Simulation summary

| Formula | Symmetry | Case | Method | Remark | Result |
|---|---|---|---|---|---|
| Ta3CrC4 | P4/mmm | Fe substituting for Cr, 1 in 4 | PBEsol | - | lattice constant a 3.108 Å; cell parameter along the c axis 8.693 Å; average bond length at the dopant site (6 nearest neighbors) 2.174 Å; relative change in mean atomic volume -0.022 % |
| Hf₄Zr₂C₃O₂ | C2, no. 5 | - | MACE-MPA-0 (machine-learned potential) | - | G_VRH 103.2 GPa; E_VRH 263.8 GPa; highest Γ-point phonon frequency of the simulation cell 530.4 cm^-1; alloy formation enthalpy from the C2/m parent compounds Zr₆C₃O₂ and Hf₆C₃O₂ 0.325 meV per atom; VRH Poisson's ratio 0.279; longitudinal sound speed in the polycrystalline material 5.566 km/s |
| Pt₂Cu | - | (0001) film, about 13 Å thick | LDA (VWN) | doubtful | near-Fermi-level density of states (DOS, window half-width ≈ 0.2 eV) 1.093 states/eV per atom |
| orthorhombic PtSi | Pnma | Ag substituting for Pt, 1 in 16 | LDA | - | near-Fermi-level density of states (DOS, window half-width ≈ 0.4 eV) 0.270 states/eV per atom |